Crystal; Case; Method; Remark; Result
α-rhombohedral B; -; rev-vdW-DF2; -; minimum B-B distance 1.666 Å
bcc-Mo(110)/B1-TiN(001)/bcc-Mo(110) trilayer with 2 atomic layers of TiN; stack listed bottom to top, 7:5:7 surface unit cells, maximum strain 2.6%, twist between close-packed rows of successive crystals 9° then 9°; PBEsol; "the same calculation in r2SCAN missed its lab check; an idealized interface"; interface work of adhesion, TiN/top Mo 2.96 J/m²
Ir(CH₃C(O)CC(CH₃)O)(CO)₂ adsorbate on the Ir(211) slab; -; r2SCAN+rVV10//rev-vdW-DF2; "the same calculation in rev-vdW-DF2 missed its lab check; some starts fell apart, so it may be short-lived"; energy of formation from Ir(s), CH₄(g), H₂O(g) and H₂(g) 6.34 eV
a CuInP2S6-type monolayer of CuInP2S6; at -4% biaxial strain, uniform polarization reversal at fixed lattice; PBEsol; not checked against measurements; switching barrier 74.82 meV per 10-atom cell
O2 adsorbed on bare rutile TiO2(110); coverage 0.87 per nm², intact; r2SCAN+rVV10; -; "substrate deformation energy E_def,sub 0.01 eV; adsorbate contribution to the deformation energy 0.00 eV; interaction energy between the distorted adsorbate and distorted surface -0.29 eV; E_ads,nl (nonlocal dispersion part of the adsorption energy) -0.13 eV; zero-point energy change upon adsorption (ΔZPE) 0.02 eV; highest harmonic wavenumber of the adsorbate 1615 cm⁻¹"
threefold-coordinated Si atom bonded to two Si and one O, close to the interface of HfO₂/SiO₂ on Si(001); 0.5 Å into the Si from interface 4, the lower (001) face of Si against SiO2, total charge 0, reaction: Si-H + H2S → Si-SH + H2; r²SCAN; "one path at one site in one model; not checked against measurements"; Ea (forward) 1.57 eV
C₂F₃Cl⁺ → F⁺ + CF₂CCl in the gas phase; parent molecule: chlorotrifluoroethylene; ωB97M-V//ωB97X-D3(BJ); not checked against measurements; dissociation energy (T = 0 K) 13.04 eV
Si(100)-(2×1) fully covered by NH₂–Si–Si–H dimers, all oriented the same way within the row; etch step (*Si)2(*SiH)Si(NH2) + HF(g) + HF(g) → (*Si)2SiF(NH2) + *SiH2 + HF(g) (HF breaking the Si-Si dimer bond, with a second HF as the proton's relay), simulation cell of 1.18 nm²; r2SCAN+rVV10; -; Δμ per cell along the outward normal (final minus initial surface, any gaseous product removed) 0.04 e Å